DFT results

When the (O(C) + Mg(C)) complex in cubic diamond (carbon) (charge -1, spin 1/2, about Cs symmetry, nucleus: C with 4 C at 1.48 to 1.55 Å, 1.48 Å from the atom with the most spin, mean of 2 alike) is calculated with r2SCAN on HSE06 geometries (remark: in a test radical the isotropic part was over 25% off the all-electron value), the isotropic ¹³C hyperfine coupling constant is -27.1 MHz and the b(¹³C) (where A∥ = a + 2b) is 1.31 MHz.